w-AlN, complex of calcium replacing aluminum and titanium replacing aluminum, energetically preferred configuration in each charge state / DD-r2SCAN (remark: its two charges lie on unlike sites or axes; not checked against measurements) / acceptor ionization energy (-/0): 4.63 eV / rate of change with pressure of E_T − E_V for the (0/-1) level: 18 meV/GPa / pressure derivative of the (0/-1) level depth below the conduction-band minimum: 26 meV/GPa
Al7BN8 [Cm], niobium replacing boron, chemically ordered alloy / hybrid DFT (HSE06) (remark: less sure for a partly filled d or f shell; the carriers may be the host's own; a charge may not be stable; the host's gap may be too narrow) / acceptor ionization energy (-/0): 4.57 eV / (-/0) defect level below the bottom of the conduction band: 0.47 eV
zinc-blende GaP, phosphorus-on-gallium antisite, M_tot = 0 μ_B at q = +2, M_tot = 1 μ_B at q = +1 / hybrid DFT (HSE06) / (+/2+) defect level above the top of the valence band: 1.10 eV / (+/2+) defect level below the bottom of the conduction band: 1.16 eV
Si-I, complex of selenium on a lattice site and a nickel interstitial, energetically preferred configuration in each charge state / DD-r2SCAN / (0/+) defect level above the top of the valence band: 0.68 eV / rate of change with pressure of E_T − E_V for the (+1/0) level: -19 meV/GPa / pressure derivative of the (+1/0) level depth below the conduction-band minimum: 2 meV/GPa
paraguanajuatite (Bi2Se3), rhenium replacing bismuth / r2SCAN+rVV10 with HSE06 band edges (remark: spin-orbit coupling matters here, and is left out; less sure for a partly filled d or f shell; a charge may not be stable; this method missed its lab check) / (+/2+) defect level above the top of the valence band: 0.01 eV / (+/2+) defect level below the bottom of the conduction band: 0.79 eV
sinoite (Si2N2O), complex of a nitrogen-on-oxygen antisite and a hydrogen interstitial, energetically preferred configuration in each charge state / DFT (r2SCAN) (remark: the pair may not be bound; not checked against measurements) / (2-/0) defect level above the top of the valence band: 4.78 eV / rate of change with pressure of E_T − E_V for the (0/-2) level: 37 meV/GPa / pressure derivative of the (0/-2) level depth below the conduction-band minimum: 29 meV/GPa
O at an interstitial site in amorphous In-Ga-Zn oxide (In:Ga:Zn = 3:1:2 at. ratio), where, in charge state 0, a peroxide bond joins an O lying 1.93 Å from Zn and 2.44 Å from In to an O lying 2.27, 2.31 and 2.32 Å from three In atoms / DFT (r2SCAN) (remark: a learned potential made the glass; not checked against measurements, and a related check on crystals missed; one site in one model; includes a lasting rearrangement of the glass) / (2-/0) defect level above the top of the valence band: 0.31 eV
hexagonal La2O3, bismuth replacing lanthanum, M_tot = 1 μ_B at q = +1, M_tot = 0 μ_B at q = 0 / DFT (r2SCAN) (remark: one charge is never the lowest (negative U); the host itself traps this carrier about as well; this method missed its lab check) / (0/+) defect level above the top of the valence band: 0.34 eV / donor ionization energy (0/+): 3.88 eV
B-Nb2O5, cerium replacing niobium / hybrid DFT (HSE06) (remark: less sure for a partly filled d or f shell; the host's gap is unsure; not checked against measurements) / (-/3+) defect level above the top of the valence band: 1.27 eV / (-/3+) defect level below the bottom of the conduction band: 2.81 eV / (2-/-) defect level above the top of the valence band: 3.41 eV / (2-/-) defect level below the bottom of the conduction band: 0.67 eV
interstitially incorporated Ni in amorphous In2O3, average of the lowest-energy sites of the cells / PBEsol on r2SCAN geometries (remark: not checked against measurements; a learned potential made the glass; charge or spin leaves the guest in some cells; an electronic state is unsure; this method may prefer other sites; a charge between them is left out, as it didn't stay on the guest; inside a band) / (-/2+) defect level above the top of the valence band: 1.04 eV
GaAl7N8 [Cm], chromium interstitial, chemically ordered alloy / hybrid DFT (HSE06) (remark: a lower state may be missing; less sure for a partly filled d or f shell; the host's gap may be too narrow; this method missed its lab check) / acceptor ionization energy (-/0): 4.83 eV / (-/0) defect level below the bottom of the conduction band: 0.40 eV
an adatom of W on free-standing monolayer WS2 (2H) under 4% biaxial tension / r2SCAN+rVV10 with spin–orbit coupling (remark: the adatom has sunk in, nearly as a split interstitial; the same atoms are lower as another defect; such values missed their lab check) / (0/+) defect level above the top of the valence band: -0.14 eV / donor ionization energy (0/+): 1.13 eV / absolute (+1/0) transition level (vacuum level = 0): -5.82 eV / acceptor ionization energy (-/0): 1.20 eV / (-/0) defect level below the bottom of the conduction band: -0.21 eV / absolute (0/-1) transition level (vacuum level = 0): -4.47 eV